{"compound": "orthorhombic CsNa2PO4", "space_group": "Cmcm", "system": "element: Na, temperature: 600, vacancies: 2", "method": "PET-MAD, by classical dynamics", "remark": "an upper limit", "log10 of the Na tracer diffusion coefficient (or its upper bound) at 600 K with 2% Na vacancies, from MD with a universal interatomic potential [cm²/s]": -7.21, "log σ_ion (or upper bound) for Na from uMLIP MD at T = 600 K and 2% Na-site vacancy concentration [S/cm]": -2.54}